{"formula": "SiH₂I₂* → SiH₂I* + I* on F-precovered, Si-terminated NbSi₂(10-12) (16.3 F/nm²)", "case": "surface cell area 1.53 nm²", "xc": "RPBE//rev-vdW-DF2", "remark": "not checked against measurements; the surface itself rearranges; it may split as it lands; the layer rearranges into a higher form than its reference, and a lower one may exist; an adsorbed state may be short-lived; the layer has a lower arrangement that the search missed; may include a further rebuilding of the surface", "reaction energy relative to isolated adsorbed species, without coadsorbate interactions [eV]": 2.03}
{"formula": "the gas-phase ion-pair formation e⁻ + BH(tBu)2 → B(tBu)2⁺ + H⁻ + e⁻", "xc": "ωB97M-V//ωB97X-D3(BJ)", "remark": "not checked against measurements", "thermochemical reaction threshold ΔE(0 K) [eV]": 9.05}
{"formula": "H2O adsorbed on Mo(321) precovered with 7.2 Br per nm²", "case": "1.11 nm² cell", "xc": "rev-vdW-DF2", "minimum adsorbate–surface O–Mo distance [Å]": 2.31, "max. O-H bond length (adsorbate) [Å]": 0.99}
{"formula": "one Mo adatom on the Al(111) surface biaxially compressed by 1.5%", "xc": "transition-state theory on PBEsol with r²SCAN+rVV10's prefactor", "remark": "not checked against measurements; the search for paths was incomplete; a saddle lies slightly off the traced path; functionals disagree on its spin; the prefactor is assumed, and may be tenfold off", "exchange frequency per pathway with a surface atom at 25 °C [s⁻¹]": 720, "exchange frequency per pathway with a surface atom at 100 °C [s⁻¹]": 63000, "exchange frequency per pathway with a surface atom at 250 °C [s⁻¹]": 1e+07, "exchange frequency per pathway with a surface atom at 400 °C [s⁻¹]": 1.7e+08}
{"formula": "the reaction AlH2(N(CH3)2)* → AlH(N(CH3)2)* + H* on Al/Ru-terminated RuAl(110)", "xc": "harmonic transition-state theory on r²SCAN+rVV10//rev-vdW-DF2", "remark": "the same calculation in rev-vdW-DF2 missed its lab check on barriers; the slab's lower magnetic state isn't used", "log₁₀ of the forward rate constant k_f (s⁻¹) at 200 °C": 12.7, "log₁₀ of the forward rate constant k_f (s⁻¹) at 300 °C": 12.8, "log₁₀ of the forward rate constant k_f (s⁻¹) at 400 °C": 12.9, "log₁₀ of the surface reaction probability per collision from the gas phase at 300 °C": 0.0}
{"formula": "pristine monoclinic ZrO₂(-111)", "case": "Si atom (bonded to 3 Cl and Si, and to O of the surface) of intact adsorbed Si2Cl6, adsorption density 0.75 nm⁻²", "xc": "r²SCAN+rVV10", "remark": "at best metastable, as a reacted form is lower", "smallest bonded Si–Cl distance [Å]": 2.16, "distance from Si to its farthest bonded Cl neighbor [Å]": 2.21, "silicon–silicon bond length [Å]": 2.36, "r(Si_ads–O_surf) [Å]": 1.68, "Δz above the uppermost heavy atom of the adsorbate-free surface [Å]": 1.7}
{"formula": "β-Si3N4", "sg": "P63/m", "case": "S on N's site, charge -3, C1 but nearly Cs symmetry, atom: the defect's S, with 2 Si and 1 N as neighbours", "xc": "r²SCAN", "largest wavenumber from the one-atom partial Hessian (rest of the lattice frozen) [1/cm]": 411, "single-atom vibrational frequency along the axis of intermediate stiffness with all other atoms frozen [1/cm]": 379, "single-atom vibrational frequency in the softest direction with all other atoms frozen [1/cm]": 182}
{"formula": "a-In–Ga–Zn–O with cation ratio In:Ga:Zn = 1:3:6", "case": "O atom (bonded to 2 Ga and 1 Zn; 3.45 Å from the defect) at an O vacancy (charge +2; the missing O was bonded to 1 In and 3 Zn; nearest metals Zn at 2.2 Å, Zn at 2.2 Å, Zn at 2.3 Å, In at 2.4 Å and Zn at 3.0 Å)", "xc": "HSE06 on r²SCAN geometries", "remark": "such values missed their lab check; a learned potential made the glass; includes a lasting rearrangement of the glass; the sign means little, as η is near 1", "¹⁷O quadrupolar coupling constant C_Q [MHz]": 5.55}